Simulation summary

Crystal; Symmetry; System; Method; Remark; Result
Mg2Mo3O8; P63mc; O vacancy, site 2a at 0 0 0.08; HSE06; further charges may be stable; "donor level (1+/0) above E_v 0.89 eV; donor ionization energy (1+/0) 1.01 eV"
rubidium palladium hydride Rb₃PdH₅; P4/mbm, #127; antisite Rb on the Pd sublattice; r2SCAN with HSE06 band edges; -; "transition level (3+/1+) above E_v 1.35 eV; transition level (3+/1+) below E_c 2.45 eV; transition level (1+/1-) above E_v 2.72 eV; transition level (1+/1-) below E_c 1.08 eV"
2H-WSe₂; -; Na substitutional on W; r2SCAN+rVV10 with HSE06 band edges; -; "acceptor ionization energy (0/1-) 0.47 eV; acceptor level (0/1-) below E_c 1.03 eV; double acceptor level (1-/2-) above E_v 0.91 eV; double acceptor level (1-/2-) below E_c 0.59 eV"
NdGa₃(BO₃)₄; R32, #155; O interstitial; r2SCAN with HSE06 band edges; "further charges may be stable; 4f levels left out"; "acceptor ionization energy (0/1-) 2.28 eV; acceptor level (0/1-) below E_c 4.36 eV; double acceptor level (1-/2-) above E_v 3.24 eV; double acceptor level (1-/2-) below E_c 3.41 eV"
ZnSnAsP; I212121; C on P's site; r2SCAN with HSE06 band edges; -; "acceptor ionization energy (0/1-) 0.02 eV; acceptor level (0/1-) below E_c 1.12 eV"
indium selenide In₄Se₃; Pnnm, #58; Se vacancy, site 4g at 0.34 0.42 0; HSE06; further charges may be stable; "transition level (2+/0) above E_v 0.14 eV; transition level (2+/0) below E_c 0.46 eV"
lanthanum tungsten oxide La₂WO₆; Pmn2₁, #31; La vacancy, site 2a at 0 0.04 0; HSE06; further charges may be stable; "triple donor level (3+/2+) above E_v 0.72 eV; triple donor level (3+/2+) below E_c 3.62 eV; double donor level (2+/1+) above E_v 1.28 eV; double donor level (2+/1+) below E_c 3.06 eV; donor level (1+/0) above E_v 1.58 eV; donor ionization energy (1+/0) 2.76 eV"
Ag₃Cu₃P₂S₈; P1, #1; Cu interstitial; r2SCAN with HSE06 band edges; further charges may be stable; "transition level (1+/1-) above E_v 1.72 eV; transition level (1+/1-) below E_c 0.61 eV"
Al4C2SeS; I-4; N on Se's site; r2SCAN with HSE06 band edges; further charges may be stable; "acceptor ionization energy (0/1-) 0.42 eV; acceptor level (0/1-) below E_c 1.87 eV"
beta-Ga₂O₃; -; interstitial H atom complexed with a Mg substitutional on Ga; HSE06; -; "donor level (1+/0) above E_v 0.49 eV; donor ionization energy (1+/0) 3.69 eV"
Mg₂(SeO₃)F₂; Pnma, #62; interstitial H atom; r2SCAN with HSE06 band edges; -; "donor level (1+/0) above E_v 3.16 eV; donor ionization energy (1+/0) 3.65 eV; acceptor ionization energy (0/1-) 3.99 eV; acceptor level (0/1-) below E_c 2.82 eV"
indium phosphide InP; -; interstitial Na atom; r2SCAN+rVV10 with HSE06 band edges; -; "donor level (1+/0) above E_v 1.41 eV; donor ionization energy (1+/0) 0.01 eV"
monoclinic ZrO2; P21/c; Al on Zr's site next to La on Zr's site; PBE0; the host may rearrange around Al_Zr–La_Zr(0); transition level (0/2-) above E_v 2.04 eV
4M-YSeF; -; antisite Se on the F sublattice, site 2e at 0.55 0.25 0.04; r2SCAN with HSE06 band edges; -; "transition level (1+/1-) above E_v 1.26 eV; transition level (1+/1-) below E_c 1.79 eV"
monoclinic HfO₂; -; Sn substitutional on Hf complexed with a N substitutional on O; r2SCAN; the host may rearrange around N_O–Sn_Hf(+5); transition level (5+/4+) above E_v -0.30 eV
rhombohedral InSe; -; Cl substitutional on Se, site 3a at 0 0 0.28; HSE06; -; "donor level (1+/0) above E_v 1.13 eV; donor ionization energy (1+/0) 0.02 eV"